[r²SCAN+rVV10//rev-vdW-DF2] the reaction CCHC* → CHC* + C* on Co(0001) (remark: not checked against measurements): reaction energy E_rxn, non-interacting separate adsorbates = 0.18 eV
[HSE06-D3(BJ)//r²SCAN+rVV10] amorphous Si3N4 with 4.3 NH2 and 4.3 NH per nm², tris(dimethylamino)(methyl)silane adsorbed, 1.16 nm² cell (remark: not checked against measurements; one patch of a glass that a learned potential made; the slab has a lower form): adsorption energy of the intact molecule, negative when bound = -0.88 eV
[PBEsol on r²SCAN geometries] cubic tantalum carbide (space group No. 225), silver diffusion via vacancies, substituting for Ta, as a complex with a vacant Ta site (remark: not checked against measurements; activation energies built on it missed their lab check): barrier to long-range 3D migration = 4.55 eV, highest transition-state energy among the impurity hops, referenced to the ground-state impurity–vacancy complex = 0.68 eV
[PBEsol ΔSCF on r²SCAN+rVV10 geometries] clean (111) surface of iridium, O atom (bonded to C, and to 2 Ir of the surface) of intact adsorbed HCHO, adsorbed at a surface density of 0.98 × 10¹⁴ per cm² (remark: at best metastable, as a reacted form is lower): O 1s core-level binding energy relative to EF (calibrated against one experimental peak) = 530.81 eV
[PBEsol on r²SCAN geometries] hexagonal titanium (space group No. 194), Sn substituting for Ti at the I2 intrinsic stacking fault on (0001) (remark: not checked against measurements): ΔE_seg (site adjacent to the fault plane, nearest position, negative = segregation favored) = -0.387 eV
[PBEsol ΔSCF on r²SCAN+rVV10 geometries] bare m-HfO2(-111) surface, F atom (bonded to 2 Hf of the surface) of the adsorbed product of the step MoF6 → MoF5* + F*, adsorbed at a surface density of 0.76 × 10¹⁴ per cm² (remark: not checked against measurements; the product may have lower forms): F 1s core-level shift with respect to Mo-bound F in gaseous MoF6 = -2.82 eV
[r2SCAN meta-GGA] amorphous Ga-Zn oxide (Ga:Zn = 2:1), O atom (bonded to 3 Ga at 1.83 to 2.00 Å), defect-free, quenched sample 1 (remark: such values missed their lab check; a learned potential made the glass): ¹⁷O quadrupole coupling C_Q (eQV_zz/h) = 5.56 MHz, ηQ = 0.31
[rev-vdW-DF2] Ta(HBr)(NH2) adsorbed on N-terminated ε-TaN(10-11): intra-adsorbate N–H bond length = 1.02 Å